r2SCAN gives Al4Au3InY2 (P-4m2) a reflectance at 450 nm of 48 %, a reflectance at 550 nm of 49 %, a reflectance at 633 nm of 47 % and a reflectance at 650 nm of 47 %.

r2SCAN predicts that Y2Au4ZnAl3 (P-4m2) has a reflectance at 450 nm of 40 %, a reflectance at 550 nm of 51 %, a reflectance at 633 nm of 69 % and a reflectance at 650 nm of 70 %.

r2SCAN+rVV10 gives AuIn2Se4 (I-4) a reflectance at 450 nm of 28 %, a reflectance at 550 nm of 25 %, a reflectance at 633 nm of 19 % and a reflectance at 650 nm of 18 %.

r2SCAN predicts that Y6C2NS3 (C2/m) has a reflectance at 450 nm of 25 %, a reflectance at 550 nm of 27 %, a reflectance at 633 nm of 27 % and a reflectance at 650 nm of 27 %.

r2SCAN gives Ga3Ti2Zr3 (P63/mcm) a reflectance at 450 nm of 46 %, a reflectance at 550 nm of 55 %, a reflectance at 633 nm of 53 % and a reflectance at 650 nm of 54 %.

r2SCAN predicts that Co4Mn3V (I4/mmm) has a reflectance at 450 nm of 54 %, a reflectance at 550 nm of 59 %, a reflectance at 633 nm of 60 % and a reflectance at 650 nm of 60 %.

r2SCAN+rVV10 gives As2Se3Sn6Te (C2/m) a reflectance at 450 nm of 67 %, a reflectance at 550 nm of 71 %, a reflectance at 633 nm of 71 % and a reflectance at 650 nm of 70 %.

r2SCAN gives AsCu3O4 (P-43m) a reflectance at 450 nm of 16 %, a reflectance at 550 nm of 18 %, a reflectance at 633 nm of 16 % and a reflectance at 650 nm of 17 %.

r2SCAN gives AlCoCuSc (F-43m) a reflectance at 450 nm of 41 %, a reflectance at 550 nm of 48 %, a reflectance at 633 nm of 55 % and a reflectance at 650 nm of 54 %.

r2SCAN predicts that AsCaPd (Pnma) has a reflectance at 450 nm of 36 %, a reflectance at 550 nm of 24 %, a reflectance at 633 nm of 18 % and a reflectance at 650 nm of 19 %.

r2SCAN gives Au2Ga (Cmc21) a reflectance at 450 nm of 74 %, a reflectance at 550 nm of 77 %, a reflectance at 633 nm of 75 % and a reflectance at 650 nm of 75 %.

r2SCAN gives Ag5InSr (I-4m2) a reflectance at 450 nm of 63 %, a reflectance at 550 nm of 71 %, a reflectance at 633 nm of 79 % and a reflectance at 650 nm of 80 %.